polar orthorhombic (Pca21) HfO2 with Ba on 6.25% of the cation sites and compensating vacancies on 3.12% of the O sites, stress-free, one quasi-random Hf30Ba2O62 cell by LDA → mean static relative permittivity at constant strain 21.7, ε_aa(0) at fixed strain, a being the long axis 20.0, static dielectric tensor component ε_22 at constant strain 22.2, static dielectric constant along the polar c axis at fixed strain 22.8
the gas-phase reaction [Ga(SMe)3]2 → 2 Ga(SMe)3 by a collision-limit estimate on ωB97M(2)//PBE0-D3(BJ) (remark: not checked against measurements) → upper limit of log10 k∞ (k∞ in s⁻¹) at 200 °C 6.6, upper limit of log10 k∞ (k∞ in s⁻¹) at 300 °C 8.7, upper limit of log10 k∞ (k∞ in s⁻¹) at 400 °C 10.2
the aqueous cleavage of the Al-N bond of [Al(OH)3-NH2]⁻ (a cluster model of AlN in an alkali) by H3PO4, 3 further explicit waters, etchant at 1 mol/L, a path on which the metal first binds the new group by r²SCAN-D4/SMD//B3LYP-D4 (remark: this method missed its lab check; the metal has fewer neighbors than in many solids, so may react far more easily than its film; the metal may hold too few waters; ωB97M-V's barriers on metals are below measured ones) → ΔG‡ at 25 °C (maximum rise in G from the reactants or any prior minimum) 24.0 kJ/mol, log10 of the per-bond transition state theory rate in s⁻¹ at 25 °C in 1 M etchant 8.6
β-gallium oxide, In at the Ga position, oct. Ga site, uncharged, defect conc. 1E20/cm³ by r²SCAN + T-matrix and Boltzmann transport (remark: this method missed its lab check; the longest shear waves are probably too slow) → average defect scattering rate of 1 THz phonons from the force-constant difference alone 0.064 ns⁻¹